Calculations on Al5Ag (C2/m, No. 12) with WC yield a mean density of states in a window of roughly ±0.2 eV centred on EF of 0.358 states/eV per atom.
With PBE, we obtain for Pd5PtSi3(010) surface (Amm2, No. 38) (thickness t = 22.4 Å) (remark: doubtful: the k-mesh, or the interpolation on it, may be too coarse) a mean density of states in a window of roughly ±0.2 eV centred on EF of 0.224 states/eV per atom.
With PBEsol, we obtain for a (001)-cut slab of Zr2Cu (~11 Å thick, outermost Zr replaced by Ti) a mean density of states in a window of roughly ±0.2 eV centred on EF of 1.024 states/eV per atom, a spin polarisation near the Fermi level of 9.03 % and a maximum site-projected spin moment of 0.838 μB.
With PBE, we obtain for C54 titanium disilicide(010) surface (thickness t = 4.1 Å) a mean density of states in a window of roughly ±0.2 eV centred on EF of 0.753 states/eV per atom.
With PBEsol, we obtain for fcc elemental ruthenium(110) surface (thickness t = 8.1 Å) a mean density of states in a window of roughly ±0.2 eV centred on EF of 1.248 states/eV per atom.
With revPBE, we obtain for AlZnMn2(110) surface (P4/mmm, No. 123) (thickness t = 7.7 Å) a mean density of states in a window of roughly ±0.2 eV centred on EF of 0.844 states/eV per atom, a spin polarisation near the Fermi level of -29.01 % and a maximum site-projected spin moment of 3.185 μB.
Calculations on inverse Heusler RuMn2Si(110) surface (F-43m, No. 216) (thickness t = 4.1 Å) with PBEsol yield a mean density of states in a window of roughly ±0.2 eV centred on EF of 0.794 states/eV per atom, a spin polarisation near the Fermi level of -19.03 % and a maximum site-projected spin moment of 3.764 μB.
With LDA, we obtain for a nanosheet of ordered Hf0.5Zr0.5AsBr (P2/m, No. 10) (number of layers: 2) a mean density of states in a window of roughly ±0.2 eV centred on EF of 0.248 states/eV per atom.
With r2SCAN, we obtain for the (100) surface of FeCoB2 (Pmn21) (9.0 Å film) (remark: doubtful) a mean density of states in a window of roughly ±0.2 eV centred on EF of 0.490 states/eV per atom, a spin polarisation near the Fermi level of -18.13 % and a maximum site-projected spin moment of 2.332 μB.
Calculations on MnMg2B6(001) surface (C2/m, No. 12) (thickness t = 6.2 Å) with PBE yield a mean density of states in a window of roughly ±0.2 eV centred on EF of 0.373 states/eV per atom and a spin polarisation near the Fermi level of 37.80 %.
With PBE+D3(BJ), we obtain for a nanosheet of In2SbBi (P4mm, No. 99) (number of layers: 4) (remark: doubtful) a mean density of states in a window of roughly ±0.2 eV centred on EF of 0.244 states/eV per atom.
With r2SCAN+SOC, we obtain for Ag2La (Imma, No. 74) a mean density of states in a window of roughly ±0.2 eV centred on EF of 0.772 states/eV per atom.
With LDA, we obtain for actinium dihydride(111) surface (Fm-3m, No. 225) (thickness t = 13.5 Å) a mean density of states in a window of roughly ±0.2 eV centred on EF of 0.329 states/eV per atom.
Calculations on FeNiZnSn (P4mm) with WC yield a mean density of states in a window of roughly ±0.2 eV centred on EF of 0.780 states/eV per atom, an average Fermi velocity of 2.903 10⁵ m/s, a spin polarisation near the Fermi level of -53.79 % and a maximum site-projected spin moment of 2.460 μB.
With PBE+rVV10L, we obtain for ordered HfS0.5SeTe0.5 (Pm, No. 6) (remark: doubtful) a mean density of states in a window of roughly ±0.2 eV centred on EF of 0.101 states/eV per atom.
With PBE, we obtain for Ta3Hf2C5 (Immm, No. 71) a mean density of states in a window of roughly ±0.2 eV centred on EF of 0.292 states/eV per atom.